{"formula": "HfCo5NiGe6", "sg": "Cmm2", "case": "at 5 GPa", "xc": "vdW-DF-cx", "N(E) within ~0.4 eV of EF [states/eV per atom]": 0.704, "maximum local spin moment [μB]": 0.004}
{"formula": "B2AlP3", "sg": "P3m1", "xc": "GGA-PBEsol", "calculated Eg [eV]": 0.00}
{"formula": "S1 Se1 Ti1", "case": "two-dimensional (2D) nanosheet", "xc": "GGA-PBEsol", "heat of formation [eV per atom]": -1.24}
{"formula": "monoclinic Al1 In5 P6", "sg": "Pm", "xc": "LDA", "remark": "doubtful: it includes the strain energy of another functional's geometry", "heat of formation [eV per atom]": -0.25}
{"formula": "rhombohedral Li2 Nb1 O6 Sb1", "sg": "R-3", "xc": "SCAN", "remark": "doubtful: it includes the strain energy of another functional's geometry", "heat of formation [eV per atom]": -2.37}
{"formula": "Sc5BN6", "sg": "P3m1", "xc": "r²SCAN", "CBM effective mass [m_e]": 0.35}
{"formula": "orthorhombic Fe1 O3 Ti1", "sg": "Cmcm", "xc": "GGA-PBE", "N(E) within ~0.2 eV of EF [states/eV per atom]": 0.382, "spin polarization near the Fermi level [%]": -99.79, "maximum local spin moment [μB]": 3.606, "experimental value": "Fe1 O3 Ti1 (R-3): ordered moment = 4 μB (for Fe, approximate, neutron diffraction)"}
{"formula": "alpha-cristobalite SiO2", "sg": "P41212", "xc": "HSE06@PBE", "calculated Eg [eV]": 7.33, "experimental value": "SiO2 (phase not stated): band gap = 8.8 eV (approximate value)"}
{"formula": "YSc2In2N5", "sg": "R-3m", "xc": "PET-OMat-S (machine-learned potential)", "volume per atom [A^3/atom]": 12.7}
{"formula": "zinc-blende ZnSe", "sg": "F-43m", "case": "uniaxial strain ∥ [110]: +1.2%", "xc": "MACE-MPA-0 (machine-learned potential)", "strain energy [meV/atom]": 0.747, "uniaxial stress (tension positive) [GPa]": 0.835}
{"formula": "monoclinic Ag2 Cu1 Sn1", "sg": "Pm", "xc": "GGA-PBEsol", "unit-cell parameter a [angstrom]": 5.045, "cell length b [angstrom]": 4.582, "unit-cell parameter c [angstrom]": 5.818, "crystallographic density Dx [g/cm³]": 9.832, "average nearest-neighbour interatomic distance [angstrom]": 2.764, "conventional-cell β [deg]": 91.41}
{"formula": "trigonal Cd1 Cu2 O3", "sg": "P3m1", "xc": "MACE-MPA-0 (machine-learned potential)", "VRH shear modulus G [GPa]": 15.15, "Young's modulus E in the Hill approximation [GPa]": 43.43, "C11 [GPa]": 140.8, "C12 [GPa]": 94.48, "C13 [GPa]": 84.49, "C33 [GPa]": 172.8}
{"formula": "monoclinic F8 Mn1 Ni3", "sg": "P2/m", "case": "-2.4% biaxial (001) strain at constant perpendicular cell length", "xc": "LDA+U", "magnetization M [μB/atom]": 0.25}
{"formula": "Cd2 Cl3 I5 Mg2", "case": "two-dimensional (2D) nanosheet", "xc": "GGA-PBEsol", "valence band maximum below the vacuum level [eV]": 6.10}
{"formula": "Sb2 Se3", "case": "two-dimensional (2D) nanosheet", "xc": "GGA-PBE", "electron affinity (EA) [eV]": 4.96}
{"formula": "trigonal Ag3 Al3 Cu4", "sg": "P3m1", "case": "(0001) in-plane biaxial strain of +1.5%", "xc": "EAM (force field)", "strain energy [meV/atom]": 3.804, "direction-averaged in-plane stress σip (positive for tension) [GPa]": 2.614}
{"formula": "tetragonal As1 Na3 S4", "sg": "P-421c", "xc": "GGA-PBEsol", "remark": "doubtful: it includes the strain energy of another functional's geometry", "heat of formation [eV per atom]": -0.77}
{"formula": "cubic Br6 Rb2 Sb1", "sg": "Fm-3m", "case": "(001) in-plane biaxial strain of -3%", "xc": "r²SCAN", "N(E) within ~0.2 eV of EF [states/eV per atom]": 0.301}
{"formula": "alpha-CsCrCl3", "sg": "P63/mmc", "case": "no spin", "xc": "GGA-PBEsol", "N(E) within ~0.2 eV of EF [states/eV per atom]": 1.977}
{"formula": "monoclinic C2 Ge1 Si2 Sn1", "sg": "Cm", "case": "(100) in-plane biaxial strain of -1.5%", "xc": "GGA-PBE", "volume per atom [A^3/atom]": 15.2}
{"formula": "tetragonal Ba2 Cl1 F2 I1", "sg": "P4mm", "case": "+1% strain along [110], no Poisson relaxation", "xc": "GGA-PBEsol", "strain energy [meV/atom]": 0.478, "uniaxial stress (tension positive) [GPa]": 0.579}
{"formula": "trigonal Ge3 Si1", "sg": "P3m1", "xc": "TASK", "calculated Eg [eV]": 0.78}
{"formula": "monoclinic O6 Si2 Sn1", "sg": "C2/c", "case": "(100) in-plane biaxial strain of -0.5%", "xc": "HSE06@PBE", "calculated Eg [eV]": 5.17}
{"formula": "trigonal Al4 Ga1 In1 N6", "sg": "P3m1", "case": "(0001) in-plane biaxial strain of +0.75%", "xc": "GGA-PBEsol", "harmonic average of the effective mass of holes over crystal directions [m_e]": 0.773, "strain energy [meV/atom]": 1.474, "direction-averaged in-plane stress σip (positive for tension) [GPa]": 2.873}